DFT results

Crystal, Method, Remark, Spin moment of Er [μB], expt.
hcp Er, optB88-vdW, 4f moments left out, 0.00, "ordered moment 9 μB (hcp, for Er, neutron diffraction)"